Simulation summary

tetragonal HfGe₅N₈ (No. 82) by r2SCAN meta-GGA (remark: doubtful: the cell and its end members may not have kept one structure) → excess enthalpy over a mechanical mixture of I4̄3d Hf₃N₄ and I4̄3d Ge₃N₄ 76.14 meV/atom